Calculated properties

ordered Sn0.5Ge0.5Se2 (C2/m), -1.5% biaxial strain in the (100) plane
functional: r2SCAN+D3(BJ)
longest center-to-vertex distance in the Se coordination polyhedron: 2.673 angstrom
strain along the (100) plane normal: 1.208 %